[r2SCAN with HSE06 band edges] B-Ta2O5 (C2/c), interstitial C, with the pure elements as reservoirs (remark: a lower state may be missing; not checked against measurements): formation energy (E_F = E_g/2) = 0.56 eV, defect charge state q (E_F at midgap) = 4 e
[HSE06] m-ZrO2, substitutional fluorine impurity at the oxygen site (F_O), 4e site, 3×Zr + 1×O coordination, d_avg = 2.21 Å, μ_i = μ_i(pure element) (remark: a lower state may be missing; not checked against measurements): formation energy (E_F = E_g/2) = -1.26 eV, defect charge state q (E_F at midgap) = 1 e, formation energy at the VBM for charge state +1 = -3.90 eV
[HSE06] 4H-SiC (P63mc), Gd on C's site, on the 2a site with 4 Si neighbours at a mean 1.89 Å, with the pure elements as reservoirs (remark: the guest's 4f shell is frozen; not checked against measurements): formation energy (E_F = E_g/2) = 9.66 eV, defect charge state q (E_F at midgap) = 2 e, formation energy at the VBM for charge state +4 = 4.76 eV, formation energy at the VBM for charge state +3 = 5.29 eV, formation energy at the VBM for charge state +2 = 6.52 eV, formation energy at the VBM for charge state +1 = 8.43 eV
[HSE06] cubic Sc2O3 (Ia-3, #206), substitutional magnesium impurity at the scandium site (Mg_Sc), Wyckoff 24d, CN = 6 (O), d_avg = 2.12 Å, μ_i = μ_i(elemental phase) (remark: a hybrid suits this metal reservoir poorly; not checked against measurements): formation energy (E_F = E_g/2) = 3.49 eV, defect charge state q (E_F at midgap) = -1 e, formation energy at the VBM for charge state +3 = 4.02 eV, formation energy at the VBM for charge state +1 = 4.24 eV, formation energy at the VBM for charge state -1 = 6.36 eV